With HSE06, we obtain for interstitial Mn in α-Al2O3 (R-3c) (charge +3, 2 unpaired electrons) a smallest eigenvalue of the on-site force-constant matrix of Mn of 38.5 eV/Å², an intermediate principal value of the onsite force-constant tensor Φ$_{ii}$ of the manganese atom of 38.5 eV/Å² and an on-site spring constant k$_{max}$ of manganese in the direction of greatest stiffness of 44.1 eV/Å².
Calculations on the reaction N(surface) + 2 H2O(g) → 2 O(surface) + NH3(g) + 1/2 H2(g) on originally bare ZrN(100) in which 4.8 N per nm² were replaced by 2 O apiece (0.84 nm² cell) with rev-vdW-DF2//r2SCAN+rVV10 (remark: not checked against measurements; a rebuilt layer, which a real surface needn't reach) yield an average reaction energy from zero to this coverage of -2.21 eV and a coverage-averaged reaction energy, 2.4 nm⁻² → this coverage of -2.58 eV.
With r2SCAN+rVV10, we obtain for a surface O atom (bonded to H and Zn, and to Sn of the adsorbate; accepting an H bond from O, donating an H bond to O; 0.7 Å above the adsorbate-free surface's top heavy atom) beside the adsorbed product of the step O-Sn(iPr)(NMe2)2* + H2O → O-Sn(iPr)(NMe2)(OH)* + HNMe2 (earlier: Sn(iPr)(NMe2)3 binds at O-H and loses NMe2 as HNMe2) on hydroxylated wurtzite ZnO(0001), with 5.6 bridging OH per nm² (coverage 0.92 per nm²) (remark: the slab has an unscreened polarization field; the product may have lower forms) a bonded O–H distance of 0.97 Å, a bonded O–Zn distance of 2.02 Å, an oxygen–tin bond distance to the adsorbate of 2.20 Å, a H···O distance of the donated hydrogen bond of 2.19 Å and a d(H···A) of the H-bond accepted from O of 2.28 Å.
With r2SCAN+rVV10, we obtain for a C atom (in C5H2F6O2; bonded to O and 2 C) of reacted hexafluoroacetylacetone (enol) (inserted into a surface Ge-Si bond) on Si$_{0.5}$Ge$_{0.5}$(100) surface with OH bound to the Si atom and H to the Ge atom of each dimer, on alternating sides of the row (coverage 0.82 per nm²) (remark: one random arrangement of the alloy; other products may be lower) a bonded C–O distance of 1.34 Å, a shortest C-C bond distance of 1.34 Å, a length of the longest carbon–carbon bond of 1.51 Å and a vertical distance above the highest heavy atom of the adsorbate-free surface of 1.7 Å.
Calculations on a C atom (bonded to 3 H and N; one of 4 alike) of intact adsorbed SiMe2(NMe2)2 on hydroxylated (001) surface of anatase TiO$_{2}$ with 4.7 terminal OH groups per nm² (coverage 0.78 per nm²) with HSE06 ΔSCF on r2SCAN+rVV10 geometries (remark: its lab check passed, but had no case like this; the real surface's full reconstruction is left out; at best metastable, as a reacted form is lower) yield a C 1s core ionization energy (relative to the vacuum level of the surface with no adsorbate, calibrated using one experimental peak) of 290.57 eV.
Calculations on the C$_{2}$H$_{2}$ adsorbate on Rh(100) with optB88-vdW//rev-vdW-DF2 (remark: the same calculation in rev-vdW-DF2 missed its lab check on binding energies) yield a Gibbs free energy change on adsorption (harmonic) at 200 °C and 10 Pa of -1.97 eV, a Gibbs free energy change on adsorption (harmonic) at 300 °C and 10 Pa of -1.71 eV and a Gibbs free energy change on adsorption (harmonic) at 400 °C and 10 Pa of -1.46 eV.
Calculations on an O dangling bond with two Al back bonds close to the interface of amorphous Al$_{2}$O$_{3}$ on monolayer MoS$_{2}$ (1.3 Å into the amorphous Al2O3 from interface 1) with HISS (remark: one site in one model; a metastable level in HSE06; the defect moves or rebonds away from this site; the same calculation in HSE06 missed its lab check) yield an E$_{t}$ − E$_{V}$ (0/-1, ML MoS$_{2}$) of 0.53 eV.
With HSE06 ΔSCF on r2SCAN+rVV10 geometries, we obtain for an O atom (in C6H15O3Ti; bonded to C and Ti, and to Hf of the surface) of the adsorbed product of the step O-Ti(OiPr)3* + H2O → O-Ti(OH)(OiPr)2* + iPrOH (earlier: Ti(OiPr)4 binds at O-H and loses OiPr as iPrOH) on monoclinic HfO$_{2}$($\bar{1}$11) hydroxylated to 2.3 bridged and 2.3 terminal OH groups/nm² (coverage 0.76 per nm²) (remark: its lab check passed, but had no case like this; the product may have lower forms) an O 1s core ionization energy (relative to the vacuum level of the surface with no adsorbate, calibrated using one experimental peak) of 536.51 eV and a ΔE$_{B}$(O 1s) relative to the substrate line of 1.32 eV.
With r2SCAN molecular dynamics, we obtain for the recoil ejection of ZrBr2 from the surface of bromine-modified monoclinic ZrO$_{2}$($\bar{1}$11) (formerly bare, O substituted by 2 Br, 5.3 per nm²) (kick along the outward normal to the group ZrBr2 as a whole, which has 2 Zr-O and 2 Zr-Br bonds to the surface and whose Zr lies 1.93 Å below the highest atom, 1.33 nm² cell at 0 K) (remark: not checked against measurements) an outward kinetic energy left to the fragment of 1 Zr, 3 Br and 1 O once it has escaped (estimated after a recoil of 12.7 eV) of 1.08 eV and an outward kinetic energy left to the fragment of 1 Zr, 3 Br and 1 O once it has escaped (estimated after a recoil of 15.57 eV) of 3.78 eV.
Calculations on the reaction O-H* + O-Pd(hfac)* → (O)2Pd* + Hhfac (later ligand exchange; following O-H* + Pd(hfac)2 → O-Pd(hfac)* + Hhfac; the grafted Pd is bonded to one O and one OH of the surface) on amorphous SiO$_{2}$ with a surface OH density of 4.1 nm⁻² (1.45 nm² cell) with RPBE//r2SCAN+rVV10 (remark: not checked against measurements; one patch of a glass that a learned potential made) yield an energy of reaction to the separated products at the best site found of 1.53 eV.
Calculations on gaseous InMe2(acac) (name: (acetylacetonato)dimethylindium) with binary-encounter-Bethe (BEB) theory on Hartree-Fock orbitals with an ωB97M-V threshold (remark: this method missed its lab check) yield a total electron ionization (EI) cross-section maximum of 23.4 Å².
Calculations on the rupture of the Si–H bond in Si(OH)$_{3}$-H by hydrolysis in aqueous medium with H$_{3}$PO$_{4}$ as promoter (3 further explicit waters, etchant at 1 mol/L, associative path) with r2SCAN-D4/SMD//B3LYP-D4 (remark: this method missed its lab check; the change with temperature is unreliable) yield a log10 of the per-bond transition state theory rate in s⁻¹ at 80 °C in 1 M etchant of -0.6 and a log10 of the per-bond transition state theory rate in s⁻¹ at 160 °C in 1 M etchant of 0.1.
With r2SCAN, we obtain for diffusion of the interstitial B along the (103)[010] symmetric tilt grain boundary in C11b WSi2 (remark: not checked against measurements) a diffusion barrier along [010] of 2.95 eV, a diffusion barrier along [$\bar{3}$01] of 3.21 eV, a minimum migration barrier over directions, relative to the bulk value of 1.23 eV and a migration barrier in the easiest direction minus the bulk's, plus the segregation energy of -0.20 eV.
Calculations on interstitial H near the interface of SiO2 on relaxed Si0.25Ge0.75(001) (1.2 Å into the amorphous SiO2 from interface 2, bonded to 1 Ge at charge +1, bonded to 1 Si at charge -1, Fermi level at the VBM of Si0.25Ge0.75, against H2 molecules) with HISS (remark: one site in one model; its rebonding leaves an atom further out short of a bond; not checked against measurements) yield a ΔH$_{f}$ (q = 0) of 1.32 eV.
With HSE06, we obtain for near-interface Si_Hf in an a-HfO$_{2}$/a-SiO$_{2}$ stack (0.3 Å into the amorphous HfO2 from interface 2, at a site bonded to 7 O) (remark: one site in one model; a metastable level; involves a charge at which the stack's own anions bond to each other; not converged with the cell's size; this method missed its lab check; includes rebonding) a ΔQ between the relaxed geometries of charge states +2 and +1 of 18.1 amu^½ Å.
Calculations on COOH adsorbed on the (0001) surface of ruthenium precovered with 1.3 dmbd per nm² (1.59 nm² cell, dmbd: 2,3-dimethylbutadiene) with r2SCAN+rVV10//rev-vdW-DF2 (remark: the same calculation in rev-vdW-DF2 missed its lab check on clean surfaces) yield a reaction energy to form it from the gases H$_{2}$O, CH$_{4}$ and H$_{2}$ of 0.85 eV.
With RPBE, we obtain for Cu3Sn (Pmmn) (D0a structure, axes b < c < a, in shear on (001) along [010], other stresses relaxed) a true (Cauchy) shear stress when sheared by 1.4% of 0.62 GPa, a true (Cauchy) shear stress when sheared by 3.5% of 1.52 GPa, a true (Cauchy) shear stress when sheared by 7% of 2.89 GPa, a true (Cauchy) shear stress when sheared by 10.5% of 3.95 GPa, a true (Cauchy) shear stress when sheared by 12.2% of 4.22 GPa and a true (Cauchy) shear stress when sheared by 14% of 4.07 GPa.
Calculations on AlH$_{3}$ on Al-terminated Ni$_{2}$Al$_{3}$(10$\bar{1}$1) with detailed balance with unit sticking on optB88-vdW//rev-vdW-DF2 (remark: the same calculation in rev-vdW-DF2 missed its lab check on binding energies) yield a log10 k$_{des}$(200 °C) in s⁻¹ of -6.9, a log10 k$_{des}$(300 °C) in s⁻¹ of -2.8 and a log10 k$_{des}$(400 °C) in s⁻¹ of 0.1.
Calculations on dissociation of adsorbed SiH$_{2}$I into SiH$_{2}$* and I* on Si-terminated Mo$_{5}$Si$_{3}$(110) with r2SCAN+rVV10//rev-vdW-DF2 (remark: the same calculation in rev-vdW-DF2 missed its lab check) yield a transition-state energy relative to the adsorbed reactant of 0.44 eV.
Calculations on a Pca2_1 Hf$_{0.5}$Zr$_{0.5}$O$_{2}$(001) ferroelectric capacitor with Si-terminated CoSi$_{2}$(001) electrodes under short-circuit boundary conditions (8 cation planes thick, ordered alloy, fluorite-type CoSi2 strained to fit the film, abrupt single-domain model, polarization counted from cubic fluorite, with 1/2 H added for each outermost cation at its top interface, polarized away from the top interface) with LDA on r2SCAN+rVV10 geometries (remark: the same calculation in HSE06 missed its lab check; the electrode is strained by up to 5.1%) yield an n-type SBH (polarization away from the interface) of 1.05 eV, an electron SBH at the interface on the head side of the polarization vector of 1.22 eV, a hole Schottky barrier height with polarization pointing away from the interface of 2.91 eV and a Φ$_{p}$ (P pointing toward the interface) of 2.74 eV.
With detailed balance with unit sticking on RPBE//rev-vdW-DF2, we obtain for Al(CH$_{3}$O)(CH$_{3}$)$_{2}$ on Al-terminated D0₂₃-ZrAl$_{3}$(110) (remark: the same calculation in rev-vdW-DF2 missed its lab check on binding energies; some starts fell apart, so it may be short-lived) a log10 k$_{des}$(200 °C) in s⁻¹ of 9.3, a log10 k$_{des}$(300 °C) in s⁻¹ of 10.9 and a log10 k$_{des}$(400 °C) in s⁻¹ of 12.0.
Calculations on the bond-breaking step H$_{2}$O* → OH* + H* on fluorine-precovered iridium (211), 14.6 F nm⁻² (1.09 nm² cell) with harmonic transition-state theory on optB88-vdW//rev-vdW-DF2 (remark: the same calculation in rev-vdW-DF2 missed its lab check on clean surfaces' barriers; the layer has a lower arrangement that the search missed; the barrier may be too high, as the path starts above the reactants' lowest state; the layer rearranges into a higher form than its reference, and a lower one may exist) yield a log10 of the forward rate constant in s⁻¹ at 200 °C of -13.4, a log10 of the forward rate constant in s⁻¹ at 300 °C of -8.7, a log10 of the forward rate constant in s⁻¹ at 400 °C of -5.4 and a log10 of the reactive sticking coefficient at 300 °C, neglecting site blocking by the layer of -10.0.
Calculations on the first transition state in the aqueous oxidation of the Si-Si bond of SiH-Si at a corner of a ten-atom cage cut from silicon and capped with H, as on a (111) face (a cluster model of silicon) by peracetic acid with HF (3 further explicit waters, etchant at 1 mol/L, its parts already together, multistep oxidation; at this point: Si-O forms and H transfer) with B3LYP-D4/C-PCM yield a Si(central)–Si(leaving) bond length of 2.346 Å, an imaginary frequency magnitude of 161 1/cm, a bond-forming Si–O distance of 2.014 Å and an angle between the incoming and leaving groups at the reaction center of 93 °.
With HSE06, we obtain for In on Si's site near the interface of amorphous SiO2 on amorphous InGaZnO4 (0.9 Å into the amorphous SiO2 from interface 2, at a site bonded to 4 O) (remark: one site in one model) a net spin moment, q = +1 of 0.00 μB, a nearest-neighbor distance of the In atom, to O, charge state +1 of 2.014 Å and a Q(In) from IAO analysis, charge state +1 of 1.34 e.